DFT results

Crystal; Symmetry; Case; Method; Remark; Result
(100) Co₄MnNi₈ surface; C2/m, monoclinic; 11.7 Å thick; r²SCAN; -; "density of states within about 0.2 eV of the Fermi level 0.916 states/eV per atom; spin polarisation near the Fermi level -69.43 %; largest spin moment on one atom 3.596 μB"
MgYPd2; P4/mmm; (110) surface, 7.1 Å film; TASK; -; density of states within about 0.2 eV of the Fermi level 0.434 states/eV per atom
(110) Pd₃RuSc₄ surface; P4/mmm, tetragonal; 9.1 Å thick; r²SCAN; doubtful; density of states within about 0.2 eV of the Fermi level 0.539 states/eV per atom
(010) BW₃ surface; Cmcm, orthorhombic; 13.8 Å thick; r²SCAN; -; density of states within about 0.2 eV of the Fermi level 0.578 states/eV per atom
(110) PPtRu surface; F-43m, cubic; 7.8 Å thick; r2SCAN+SOC; -; density of states within about 0.2 eV of the Fermi level 0.501 states/eV per atom
(11-20) Al₄Cu₂Ti surface; R3m, rhombohedral; 5.6 Å thick; SG4; -; density of states within about 0.2 eV of the Fermi level 0.536 states/eV per atom
(0001) elemental ruthenium surface; R-3m, rhombohedral; 10.7 Å thick; GGA-PBEsol; -; density of states within about 0.2 eV of the Fermi level 1.058 states/eV per atom
Ni₃Rh₂; -; (0001) slab, around 10 Å thick, {111} surface in the parent cubic setting; LDA; -; "density of states within about 0.2 eV of the Fermi level 2.155 states/eV per atom; spin polarisation near the Fermi level -17.65 %; largest spin moment on one atom 0.568 μB"